DFT results

α-quartz SiO2(10-10) with 7.6 vicinal silanols per nm², band of the Si-O stretch of OH bonded to Si (the higher in wavenumber of 2 such; 3 modes per cell) at the reacting site before the step O-H* + HfCl4 → O-HfCl3* + HCl, 1.3 nm² cell
functional: r2SCAN+rVV10
mean internuclear distance r of the bonds taking part in the stretch: 1.616 Å
longitudinal interatomic force constant (Cartesian IFC) of the bond: 28.2 eV/Å²